formula & case & method & result \\
\hline
NiSi(111) slab with one Pd atom substituted at the Ni site 1.7 Å below its Ni/Si-terminated surface & lattice constants ordered b < a < c & rev-vdW-DF2 & Δz of Pd from the topmost clean-surface atoms (positive outward) -1.63 Å; deviation of the palladium atom from the regular lattice position 0.06 Å; Pd–Si NN distance 2.36 Å; Pd–Ni NN distance 2.68 Å; net Bader charge of Pd -0.87 e; maximum displacement of the host atoms 0.18 Å \\
Pd in place of one Al atom 2.1 Å below the Al/Ni-terminated NiAl(110) surface & - & rev-vdW-DF2 & Δz of Pd from the topmost clean-surface atoms (positive outward) -2.16 Å; deviation of the palladium atom from the regular lattice position 0.03 Å; Pd–Ni NN distance 2.55 Å; Pd–Al NN distance 2.76 Å; net Bader charge of Pd -0.73 e; maximum displacement of the host atoms 0.14 Å \\
substitutional Pd at the Sc site 4.9 Å below the Al/Sc-terminated Al$_{3}$Sc(111) surface & - & rev-vdW-DF2 & Δz of Pd from the topmost clean-surface atoms (positive outward) -4.53 Å; deviation of the palladium atom from the regular lattice position 0.62 Å; Pd–Al NN distance 2.54 Å; net Bader charge of Pd -1.93 e; maximum displacement of the host atoms 0.12 Å \\
Ir(111) slab with a single Pd-for-Ir substitution at 4.4 Å depth & - & rev-vdW-DF2 & Δz of Pd from the topmost clean-surface atoms (positive outward) -4.40 Å; deviation of the palladium atom from the regular lattice position 0.01 Å; Pd–Ir NN distance 2.75 Å; net Bader charge of Pd 0.01 e; maximum displacement of the host atoms 0.02 Å \\